Computed values

surface reaction Mo(NH2)I4(ads) → Mo(HI)(NH)I3(ads) on Mo/N-terminated β-Mo2N(001) / harmonic transition-state theory on RPBE//rev-vdW-DF2 (remark: only an estimate, as no saddle converged) / log10(k1/s⁻¹), forward step, T = 200 °C -0.1 / log10(k1/s⁻¹), forward step, T = 300 °C 2.5 / log10(k1/s⁻¹), forward step, T = 400 °C 4.4
bond scission of adsorbed CH2CNHC that gives CH2CNC* and H* on ruthenium (0001) / harmonic transition-state theory on rev-vdW-DF2 (remark: this method missed its lab check on barriers) / log10(k1/s⁻¹), forward step, T = 200 °C 2.0 / log10(k1/s⁻¹), forward step, T = 300 °C 4.0 / log10(k1/s⁻¹), forward step, T = 400 °C 5.4 / log10 kb (s⁻¹ per site, unit coverages) at 300 °C 2.8
the reaction acac* → CH3C(O)CC(CH3)O* + H* on Al-terminated RuAl(100), acac: acetylacetonate / harmonic transition-state theory on RPBE//rev-vdW-DF2 / log10(k1/s⁻¹), forward step, T = 200 °C 6.8 / log10(k1/s⁻¹), forward step, T = 300 °C 8.2 / log10(k1/s⁻¹), forward step, T = 400 °C 9.1 / log10 kb (s⁻¹ per site, unit coverages) at 300 °C 3.8
bond scission of adsorbed SiH2F that gives SiHF* and H* on molybdenum (110) / harmonic transition-state theory on optB88-vdW//rev-vdW-DF2 (remark: the same calculation in rev-vdW-DF2 missed its lab check on barriers) / log10(k1/s⁻¹), forward step, T = 200 °C 11.3 / log10(k1/s⁻¹), forward step, T = 300 °C 11.5 / log10(k1/s⁻¹), forward step, T = 400 °C 11.7 / log10 kb (s⁻¹ per site, unit coverages) at 300 °C 8.4
bond scission of adsorbed CF2 that gives CF* and F* on rhodium (211) / harmonic transition-state theory on optB88-vdW//rev-vdW-DF2 (remark: the same calculation in rev-vdW-DF2 missed its lab check on barriers) / log10(k1/s⁻¹), forward step, T = 200 °C 6.4 / log10(k1/s⁻¹), forward step, T = 300 °C 7.5 / log10(k1/s⁻¹), forward step, T = 400 °C 8.3 / log10 kb (s⁻¹ per site, unit coverages) at 300 °C 0.0
*SiH3F → *SiH2F + *H on Mo5Si3(110) (Si-terminated) / harmonic transition-state theory on RPBE//rev-vdW-DF2 (remark: the barrier may be too low, as DFT didn't follow the whole path; it probably has a faster way to split) / log10(k1/s⁻¹), forward step, T = 200 °C 12.8 / log10(k1/s⁻¹), forward step, T = 300 °C 12.9 / log10(k1/s⁻¹), forward step, T = 400 °C 12.9 / log10 kb (s⁻¹ per site, unit coverages) at 300 °C 6.8 / log10 of the fraction of gas-phase collisions with the surface that lead to reaction at 300 °C 0.0
*H2O + *Cl → *HCl + *OH on W(110) / harmonic transition-state theory on optB88-vdW//rev-vdW-DF2 (remark: the same calculation in rev-vdW-DF2 missed its lab check on barriers) / log10 k_fwd (s⁻¹ per site, unit coverages) at 200 °C -0.2 / log10 k_fwd (s⁻¹ per site, unit coverages) at 300 °C 2.2 / log10 k_fwd (s⁻¹ per site, unit coverages) at 400 °C 3.9 / log10 kb (s⁻¹ per site, unit coverages) at 300 °C 9.8
SiI2CH3(ads) → CH3(ads) + SiI2(ads) on Si-terminated t-MoSi2(112) / harmonic transition-state theory on rev-vdW-DF2 (remark: this method missed its lab check on barriers; only an estimate, as no saddle converged) / log10(k1/s⁻¹), forward step, T = 200 °C 2.4 / log10(k1/s⁻¹), forward step, T = 300 °C 4.2 / log10(k1/s⁻¹), forward step, T = 400 °C 5.5